- Ge$_{3}$PbSi$_{2}$ (I$\bar{4}$m2, no. 119): DFT (PBE) density of states within about 0.4 eV of the Fermi energy 0.093 states/eV per atom
- Hf2TaNbN4 (P3m1), neutral Hf vacancy (site 2 of 2), 32-atom cell: DFT (PBEsol) density of states within about 0.4 eV of the Fermi energy 0.304 states/eV per atom
- AuBeSb (Cmc2$_{1}$, no. 36): revPBE density of states within about 0.4 eV of the Fermi energy 0.147 states/eV per atom
- CoNiSi$_{4}$ (P4/mmm, no. 123): SCAN (remark: doubtful) density of states within about 0.4 eV of the Fermi energy 0.186 states/eV per atom
- CrMoN$_{2}$ (P3m1, no. 156), carbon-on-nitrogen substitution (CN) (site 1 of 4), C doping level: 25%: DFT (LDA) (remark: doubtful) density of states within about 0.4 eV of the Fermi energy 0.494 states/eV per atom
- CCaNa$_{4}$S (P$\bar{6}$m2, no. 187), arsenic-on-sulfur substitution (AsS), 1-in-4 replacement: DFT (LDA) density of states within about 0.4 eV of the Fermi energy 0.235 states/eV per atom
- MoRh (R$\bar{3}$m, no. 166), -1% biaxial strain in the (0001) plane ({111} of the parent cubic lattice): DFT (r2SCAN) density of states within about 0.4 eV of the Fermi energy 0.904 states/eV per atom
- HfS$_{4}$V (P2/m, no. 10): PBE+D3(BJ) density of states within about 0.4 eV of the Fermi energy 0.479 states/eV per atom, spin polarisation near the Fermi level 70.22 %, largest on-site spin moment 1.033 Bohr magnetons
- cubic palladium diselenide, phosphorus-on-selenium substitution (PSe), 1-in-16 replacement: DFT (PBE) density of states within about 0.4 eV of the Fermi energy 0.556 states/eV per atom
- B$_{2}$V$_{3}$ (P4/mbm, no. 127), tantalum-on-vanadium substitution (Ta$_\text{V}$) (6-fold site), 1-in-18 replacement: DFT (r2SCAN) density of states within about 0.4 eV of the Fermi energy 0.368 states/eV per atom
- palladium (Pd): LDA (VWN) density of states within about 0.4 eV of the Fermi energy 1.806 states/eV per atom
- NiPd$_{2}$PtSi$_{4}$ (P4mm, no. 99), antimony-on-silicon substitution (SbSi) (next to 4 Ni, 1 Pd, 1 Pt and 4 Si), biaxial ε$_{∥}$ = -2.4% on (001), 25% Sb: PBE+SOC density of states within about 0.4 eV of the Fermi energy 0.394 states/eV per atom
- TiTaAl2 (Pmmm), Mo substituting for Ta, 1 in 8: DFT (PBEsol) density of states within about 0.4 eV of the Fermi energy 0.650 states/eV per atom
- gold (Au): DFT (PBEsol) density of states within about 0.4 eV of the Fermi energy 0.320 states/eV per atom
- Pt (Fm-3m): AM05 density of states within about 0.4 eV of the Fermi energy 1.504 states/eV per atom
- Nb2VSnO8 (Imm2): DFT (PBEsol) density of states within about 0.4 eV of the Fermi energy 0.408 states/eV per atom, spin polarisation near the Fermi level 45.40 %, largest on-site spin moment 1.875 Bohr magnetons
- GePt$_{4}$Si$_{3}$ (Pm, no. 6), neutral platinum-site vacancy (VPt) (site 1 of 4), supercell size: 32 atoms: DFT (r2SCAN) density of states within about 0.4 eV of the Fermi energy 0.252 states/eV per atom
- LuTe$_{2}$ (P4/nmm, no. 129), neutral tellurium-site vacancy (VTe) (5-fold site), supercell size: 24 atoms: DFT (PBEsol) (remark: doubtful) density of states within about 0.4 eV of the Fermi energy 0.313 states/eV per atom
- TiSnS3Te (P3m1), P substituting for S (site 3 of 3), under -0.5% of biaxial strain in the (0001) plane (on the ordered crystal's own axes), 16.7% P: DFT (LDA) density of states within about 0.4 eV of the Fermi energy 0.326 states/eV per atom
- lanthanum hexaboride (LaB$_{6}$) (Pm$\bar{3}$m, no. 221), neutral oxygen interstitial (O$_\text{i}$), supercell size: 28 atoms: DFT (PBE) density of states within about 0.4 eV of the Fermi energy 0.141 states/eV per atom
- NbSSe$_{5}$TaW (Cm, no. 8): r2SCAN+D3(BJ)-ATM (remark: doubtful: the average over energy may be far from the value at the Fermi level itself, and can even change the other way) density of states within about 0.4 eV of the Fermi energy 0.315 states/eV per atom
- IrNi$_{2}$PtSi$_{4}$ (Pm, no. 6): r2SCAN+rVV10 density of states within about 0.4 eV of the Fermi energy 0.275 states/eV per atom
- Ag3AsS4 (P-43m), neutral Ag interstitial, 32-atom cell: DFT (PBE) density of states within about 0.4 eV of the Fermi energy 0.168 states/eV per atom
- C$_{3}$NZr$_{4}$ (Pm$\bar{3}$m, no. 221): rev-vdW-DF2 (remark: doubtful) density of states within about 0.4 eV of the Fermi energy 0.206 states/eV per atom
- MoSi2-type CuHf$_{2}$, neutral hydrogen interstitial (H$_\text{i}$), biaxially strained by -0.8% in the (001) plane, cell of 27 atoms: DFT (PBEsol) density of states within about 0.4 eV of the Fermi energy 0.594 states/eV per atom
- Fe$_{2}$MnNi$_{5}$ (C222, no. 21), neutral iron-site vacancy (VFe), supercell size: 32 atoms: DFT (r2SCAN) density of states within about 0.4 eV of the Fermi energy 0.668 states/eV per atom, spin polarisation near the Fermi level -55.50 %, total spin magnetic moment of the cell 48.83 Bohr magnetons, largest on-site spin moment 3.497 Bohr magnetons
- FeCr2O4 (Fd-3m), neutral Cr vacancy, 28-atom cell: revPBE density of states within about 0.4 eV of the Fermi energy 0.238 states/eV per atom, spin polarisation near the Fermi level 99.99 %, total spin magnetic moment of the cell 2 Bohr magnetons, largest on-site spin moment 3.644 Bohr magnetons
- N$_{2}$NbTa (Pmm2, no. 25), carbon-on-nitrogen substitution (CN) (next to 2 Nb and 4 Ta), C doping level: 12.5%: DFT (PBEsol) (remark: doubtful) density of states within about 0.4 eV of the Fermi energy 0.238 states/eV per atom
- C$_{2}$HfZr (Pmmn, no. 59): DFT (PBE) density of states within about 0.4 eV of the Fermi energy 0.148 states/eV per atom
- CN$_{3}$Ti$_{2}$Zr$_{2}$ (R3m, no. 160), neutral nitrogen-site vacancy (VN) (site 2 of 3), supercell size: 32 atoms: DFT (PBEsol) density of states within about 0.4 eV of the Fermi energy 0.347 states/eV per atom
- Ge2SSe3, neutral Se vacancy (site 1 of 3) in a sheet, 36-atom cell: DFT (r2SCAN) density of states within about 0.4 eV of the Fermi energy 0.184 states/eV per atom
- BaNb$_{2}$O$_{6}$Sr (Fm$\bar{3}$m, no. 225), neutral oxygen self-interstitial (O$_\text{i}$), supercell size: 30 atoms: DFT (PBE) density of states within about 0.4 eV of the Fermi energy 0.220 states/eV per atom